Within DFT-HSE06, a (11$\bar{2}$0)-oriented Ga$_{3}$B$_{2}$NP$_{4}$ surface (#160) (5.2 Å thick) is found to have a CBM depth below vacuum of 5.13 eV.

Within N12-SX, a (11$\bar{2}$0)-oriented ordered Cd$_{0.6}$Hg$_{0.4}$Se$_{0.2}$Te$_{0.8}$ surface (#160) (6.8 Å thick) is found to have a CBM depth below vacuum of 3.57 eV.

a (110)-oriented TaLaO$_{4}$ surface (#36) (11.4 Å thick) was studied in GAM, where its CBM depth below vacuum equals 2.25 eV.

Within optB88-vdW, a 2D sheet of ordered HfS$_{1.5}$Se$_{0.5}$ (#6) (1L nanosheet) is found to have a CBM depth below vacuum of 5.24 eV.